First-principles data

compound, symmetry, system, functional, remark, result
α-alumina, -, "Ptᵢ, total magnetic moment 1 μB for q = -1 and 0 μB for q = -2, metastable configuration at q = -2", r2SCAN + one-dimensional multiphonon theory with HSE06 coupling, "one charge is never the lowest (negative U); depends on where the coupling is taken; such values missed their lab check badly, and real capture can be far faster", "direct NMP electron capture cross section, 300 K, charge state -1 5.4e-16 cm²"
wurtzite gallium nitride, -, "Zn_Ga-V_N pair, spin-polarized, total moment 0 μB at charge state +2 and 1 μB at charge state +1", HSE06 + one-dimensional multiphonon theory, "one charge is never the lowest (negative U); from an extrapolated curve; other routes probably dominate; such values missed their lab check badly, and real capture can be far faster", "direct NMP electron capture cross section, 300 K, charge state +2 2.6e-17 cm²; direct NMP electron capture cross section, 150 K, charge state +2 2e-18 cm²; direct NMP electron capture cross section, 450 K, charge state +2 1.9e-16 cm²; electron capture coefficient Cn at 300 K by direct multiphonon capture, initial charge state +2 6.7e-10 cm³/s; thermal activation energy of σn near 300 K, electron capture at q = +2 0.12 eV"
HZO, "Pc, monoclinic", "V_O-V_Zr pair, O position, neighbour shell 1 Hf + 2 Zr averaging 2.11 Å, spin moment 1 μB at q = -1, 0 μB at q = -2", DD-r2SCAN + one-dimensional multiphonon theory with HSE06 coupling, "one charge is never the lowest (negative U); the carrier changes its orbital on the way; the host also self-traps holes; from an extrapolated curve; near or past the s-wave limit, so it only shows fast capture; such values missed their lab check badly, and real capture can be far faster", "direct multiphonon hole capture cross-section at 300 K, charge state -2 7.5e-14 cm²"
diamond cubic Si, Fd-3m, "Al on Si's site next to interstitial Fe, net spin 4 μB at charge +1 and 3 μB at charge 0", DD-r2SCAN + one-dimensional multiphonon theory with HSE06 coupling, "from an extrapolated curve; such values missed their lab check badly, and real capture can be far faster", "direct multiphonon hole capture cross-section at 300 K, charge state 0 2.2e-15 cm²"
4H-SiC, P63mc, "Sc on Si's site next to interstitial C, on the quasi-cubic site of Si, net spin 0 μB at charge +1 and 1 μB at charge 0", DD-r2SCAN + one-dimensional multiphonon theory with HSE06 coupling, "from an extrapolated curve; such values missed their lab check badly, and real capture can be far faster", "direct multiphonon hole capture cross-section at 300 K, charge state 0 2.1e-18 cm²"
monoclinic gallium oxide, -, "K_Ga, Ga site type: 6 × O at mean 2.00 Å, spin polarization 1 μB at q = -1 and 0 μB at q = -2", DD-r2SCAN + one-dimensional multiphonon theory with HSE06 coupling, "one charge is never the lowest (negative U); such values missed their lab check badly, and real capture can be far faster", "direct NMP electron capture cross section, 300 K, charge state -1 3.3e-24 cm²"
beta-silicon nitride, -, "C_Si-Ti_Si pair, total magnetic moment 1 μB for q = +1 and 0 μB for q = 0, metastable configuration at q = 0", DD-r2SCAN + one-dimensional multiphonon theory with HSE06 coupling, "such values missed their lab check badly, and real capture can be far faster", "direct multiphonon hole capture cross-section at 300 K, charge state 0 4.4e-16 cm²"
m-hafnium oxide, -, "Ta_Hf-Hᵢ pair, spin-polarized, total moment 0 μB at charge state 0 and 1 μB at charge state -1", r2SCAN + one-dimensional multiphonon theory with HSE06 coupling, "from an extrapolated curve; such values missed their lab check badly, and real capture can be far faster", "direct NMP electron capture cross section, 300 K, charge state 0 4.4e-15 cm²"
rutile (titanium dioxide), -, "Au_Ti, spin-polarized, total moment 0 μB at charge state -1 and 1 μB at charge state -2", HISS + one-dimensional multiphonon theory with HSE06 coupling, "depends on the cell's size; the host also self-traps holes; a lower state was found; other routes probably dominate; depends on where the coupling is taken; such values missed their lab check badly, and real capture can be far faster", "direct multiphonon hole capture cross-section at 300 K, charge state -2 1.6e-24 cm²"
bixbyite In2O3, Ia-3, "Re on In's site, on the In site with 6 O neighbours at a mean 2.19 Å, net spin 1 μB at charge +3 and 2 μB at charge +2", r2SCAN + one-dimensional multiphonon theory with HSE06 coupling, "from an extrapolated curve; such values missed their lab check badly, and real capture can be far faster", "direct NMP electron capture cross section, 300 K, charge state +3 2.4e-14 cm²"
antiferrodistortive strontium titanate, -, "Mn_Ti, spin-polarized, total moment 3 μB at charge state 0 and 4 μB at charge state -1", HISS + one-dimensional multiphonon theory with HSE06 coupling, "the carrier changes its orbital on the way; depends on the cell's size; may include a distortion of the host itself; other routes probably dominate; such values missed their lab check badly, and real capture can be far faster", "direct multiphonon hole capture cross-section at 300 K, charge state -1 1.4e-17 cm²"